Crystal & System & Method & Remark & Gain of s electrons in the atom's sphere (relative to the same atom without the defect) \\
\hline
amorphous multicomponent oxide with In, Ga and Zn cations in a mole ratio of 4:1:1 & In atom (with a share of the trapped electrons; neighbours O at 2.09, 2.18, 2.25 and 2.35 Å; nearest metal In at 2.94 Å; 1.82 Å from the defect) at an O vacancy (charge 0; the missing O was bonded to 2 In and 1 Ga; nearest metals In at 1.6 Å, In at 1.8 Å, Ga at 2.8 Å, In at 3.2 Å and In at 3.9 Å) & DFT-r2SCAN & a learned potential made the glass; includes a lasting rearrangement of the glass & 0.08 \\
amorphous InGaZnO4 (cooled at 3 K/ps) & In atom (with a share of the trapped electrons; neighbours O at 2.09, 2.22, 2.32 and 2.33 Å; nearest metal Zn at 2.49 Å; 3.37 Å from the defect) at interstitial H (charge -1; as a hydroxyl; nearest metals Ga at 2.3 Å, Zn at 2.5 Å, Zn at 2.6 Å, In at 3.0 Å and Zn at 3.1 Å) & DFT-r2SCAN & a learned potential made the glass; it may ionize in a larger cell; metals trap two of the electrons, and in HSE06 such forms are almost never as stable as charge +1 & 0.25 \\
amorphous multicomponent oxide with In, Ga and Zn cations in a mole ratio of 3:1:2 & In atom (with a share of the trapped electrons; neighbours O at 2.24, 2.26, 2.29, 2.30 and 2.34 Å; nearest metal Ga at 2.61 Å; 2.34 Å from the defect) at interstitial H (charge -1; as a hydroxyl; nearest metals In at 2.3 Å, In at 2.4 Å, In at 2.4 Å, In at 2.8 Å and In at 2.9 Å) & DFT-r2SCAN & a learned potential made the glass; it may ionize in a larger cell; metals trap two of the electrons, and in HSE06 such forms are almost never as stable as charge +1 & 0.12 \\
amorphous In-Ga-Zn oxide (In:Ga:Zn = 1:3:6) & Ga atom (with a share of the trapped electrons; neighbours O at 1.84, 1.90 and 1.90 Å; nearest metal Ga at 2.34 Å; 2.94 Å from the defect) at interstitial H (charge -1; as a hydroxyl; nearest metals Ga at 2.4 Å, Zn at 2.5 Å, Zn at 2.6 Å, Zn at 2.7 Å and Ga at 2.9 Å) & DFT-r2SCAN & a learned potential made the glass; metals trap two of the electrons, and in HSE06 such forms are almost never as stable as charge +1; includes a lasting rearrangement of the glass & 0.11 \\
amorphous In-Zn mixed oxide with a molar In-to-Zn ratio of 1:3 & In atom (with a share of the trapped electrons; neighbours O at 2.09, 2.22, 2.28 and 2.34 Å; nearest metal In at 2.88 Å; 2.95 Å from the defect) at interstitial H (charge -1; as a hydroxyl; nearest metals Zn at 2.3 Å, Zn at 2.3 Å, Zn at 2.4 Å, Zn at 2.5 Å and Zn at 2.7 Å) & DFT-r2SCAN & a learned potential made the glass; it may ionize in a larger cell; metals trap two of the electrons, and in HSE06 such forms are almost never as stable as charge +1; includes a lasting rearrangement of the glass & 0.10 \\
amorphous multicomponent oxide with In, Ga and Zn cations in a mole ratio of 5:1:3 & Zn atom (with a share of the trapped electrons; neighbours O at 1.98, 2.02 and 2.09 Å; nearest metal In at 2.64 Å; 2.36 Å from the defect) at interstitial H (charge -1; as a hydroxyl; nearest metals Zn at 2.4 Å, Zn at 2.5 Å, In at 2.5 Å, In at 2.9 Å and In at 3.3 Å) & DFT-r2SCAN & a learned potential made the glass; it may ionize in a larger cell; metals trap two of the electrons, and in HSE06 such forms are almost never as stable as charge +1; includes a lasting rearrangement of the glass & 0.09 \\
amorphous In-Ga oxide (In:Ga = 3:1) & Ga atom (with a share of the trapped electrons; neighbours O at 1.84, 1.90 and 1.99 Å; nearest metal In at 2.82 Å; 1.6 Å from the defect) at an O vacancy holding one H (charge -1; as H on metal; the missing O was bonded to 4 In; nearest metals Ga at 1.6 Å, In at 2.2 Å, In at 2.3 Å, In at 2.6 Å and In at 3.7 Å) & DFT-r2SCAN & a learned potential made the glass; it may ionize in a larger cell; metals trap two of the electrons, and in HSE06 such forms are almost never as stable as charge +1 & 0.11 \\
amorphous multicomponent oxide with In, Ga and Zn cations in a mole ratio of 5:1:6 & In atom (with a share of the trapped electrons; neighbours O at 2.10, 2.11, 2.23 and 2.25 Å; nearest metal In at 2.88 Å; 2.35 Å from the defect) at an O vacancy holding one H (charge -1; as H on metal; the missing O was bonded to 3 In; nearest metals In at 1.9 Å, In at 2.2 Å, In at 2.4 Å, In at 2.5 Å and Ga at 3.6 Å) & DFT-r2SCAN & a learned potential made the glass; it may ionize in a larger cell; metals trap two of the electrons, and in HSE06 such forms are almost never as stable as charge +1; includes a lasting rearrangement of the glass & 0.07 \\
amorphous multicomponent oxide with In, Ga and Zn cations in a mole ratio of 2:1:1 & In atom (with a share of the trapped electrons; neighbours O at 2.07, 2.11 and 2.20 Å; nearest metal Zn at 2.63 Å; 4.41 Å from the defect) at interstitial H (charge -1; as a hydroxyl; nearest metals In at 2.5 Å, Zn at 2.6 Å, Ga at 2.6 Å, In at 2.6 Å and In at 3.0 Å) & DFT-r2SCAN & a learned potential made the glass; it may ionize in a larger cell; metals trap two of the electrons, and in HSE06 such forms are almost never as stable as charge +1; includes a lasting rearrangement of the glass & 0.17 \\
amorphous multicomponent oxide with In, Ga and Zn cations in a mole ratio of 4:2:3 & In atom (with a share of the trapped electrons; neighbours O at 2.11, 2.19, 2.21 and 2.26 Å; nearest metal In at 2.83 Å; 3.32 Å from the defect) at interstitial H (charge -1; as a hydroxyl; nearest metals Ga at 2.4 Å, Zn at 2.6 Å, Zn at 2.8 Å, In at 2.9 Å and Ga at 3.0 Å) & DFT-r2SCAN & a learned potential made the glass; metals trap two of the electrons, and in HSE06 such forms are almost never as stable as charge +1 & 0.13 \\
amorphous multicomponent oxide with In, Ga and Zn cations in a mole ratio of 2:3:1 & Ga atom (with a share of the trapped electrons; neighbours O at 1.83, 1.88 and 1.94 Å; nearest metal Ga at 2.48 Å; 1.69 Å from the defect) at an O vacancy (charge 0; the missing O was bonded to 1 In and 2 Ga; nearest metals Ga at 1.4 Å, Ga at 1.7 Å, In at 2.3 Å, Ga at 3.5 Å and Zn at 3.6 Å) & DFT-r2SCAN & a learned potential made the glass & 0.08 \\
amorphous multicomponent oxide with In, Ga and Zn cations in a mole ratio of 1:3:2 & Ga atom (with a share of the trapped electrons; neighbours O at 1.89, 1.92 and 1.94 Å; nearest metal Zn at 2.38 Å; 3.25 Å from the defect) at interstitial H (charge -1; as a hydroxyl; nearest metals Zn at 2.4 Å, Zn at 2.5 Å, Ga at 2.5 Å, Zn at 2.8 Å and In at 3.1 Å) & DFT-r2SCAN & a learned potential made the glass; metals trap two of the electrons, and in HSE06 such forms are almost never as stable as charge +1; includes a lasting rearrangement of the glass & 0.16 \\
amorphous In-Ga mixed oxide with a molar In-to-Ga ratio of 1:1 & In atom (with a share of the trapped electrons; neighbours O at 2.17, 2.21, 2.23 and 2.29 Å; nearest metal In at 2.87 Å; 1.83 Å from the defect) at an O vacancy (charge 0; the missing O was bonded to 2 In and 1 Ga; nearest metals In at 1.6 Å, In at 1.8 Å, Ga at 2.2 Å, Ga at 3.6 Å and Ga at 3.7 Å) & DFT-r2SCAN & a learned potential made the glass & 0.11 \\
amorphous Ga-Zn mixed oxide with a molar Ga-to-Zn ratio of 1:2 & Ga atom (with a share of the trapped electrons; neighbours O at 1.86, 1.88 and 2.12 Å; nearest metal Zn at 2.49 Å; 1.48 Å from the defect) at an O vacancy (charge 0; the missing O was bonded to 1 Ga and 2 Zn; nearest metals Zn at 1.4 Å, Ga at 1.5 Å, Zn at 2.2 Å, Ga at 3.2 Å and Ga at 3.5 Å) & DFT-r2SCAN & a learned potential made the glass & 0.10 \\
amorphous multicomponent oxide with In, Ga and Zn cations in a mole ratio of 3:1:1 & In atom (with a share of the trapped electrons; neighbours O at 2.04, 2.06, 2.17 and 2.36 Å; nearest metal Ga at 2.66 Å; 1.77 Å from the defect) at an O vacancy (charge 0; the missing O was bonded to 3 In and 1 Ga; nearest metals Ga at 1.6 Å, In at 1.8 Å, In at 2.4 Å, In at 2.7 Å and In at 3.4 Å) & DFT-r2SCAN & a learned potential made the glass & 0.06 \\
amorphous In-Ga mixed oxide with a molar In-to-Ga ratio of 2:1 & In atom (with a share of the trapped electrons; neighbours O at 2.07, 2.13, 2.17 and 2.34 Å; nearest metal Ga at 2.88 Å; 1.51 Å from the defect) at an O vacancy (charge 0; the missing O was bonded to 2 In and 1 Ga; nearest metals In at 1.5 Å, In at 1.8 Å, Ga at 1.9 Å, Ga at 3.5 Å and In at 3.6 Å) & DFT-r2SCAN & a learned potential made the glass & 0.11 \\